DFT results

r2SCAN+rVV10 gives Hf2Co7 [C2/m] an average DOS within approximately ±0.2 eV of the Fermi level of 0.996 states/eV per atom, a spin polarisation in the vicinity of the Fermi level of -60.56 % and a maximum site-projected spin moment of 1.733 μ_B.